Crystal & Symmetry & Theory & Remark & Result \\
\hline
MnAl6Sn2 & P-62m & DFT-PBEsol & - & net magnetization 0.05 μB per atom \\
C3H6WN2O6 & P2_1/m & DFT-HSE06 & doubtful: it includes the strain energy of another functional's geometry & formation energy per atom -0.54 eV/atom \\
InScTl2Se4 & P2/m & DFT-PBEsol & - & G_VRH 23.07 GPa; aggregate Young's modulus Y (VRH) 59.69 GPa; ν (Hill average) 0.294; longitudinal acoustic velocity (polycrystalline average) 3.332 km/s; transverse acoustic velocity v_T in polycrystalline form 1.800 km/s; Debye temperature (elastic) 202.5 K \\
Sn2VS3Te3 & P3m1 & mBEEF & doubtful: it includes the strain energy of another functional's geometry & formation energy per atom -0.32 eV/atom \\